Simulation summary

1. SnGeSb₂SeTe₄ (space group Cm, No. 8): PET-OMat-S (machine-learned potential) (remark: doubtful: the cell and its end members may not have kept one structure) energy of mixing from Ge2Sb2SeTe4 and Sn2Sb2SeTe4 in the Cm structure 5.671 meV/atom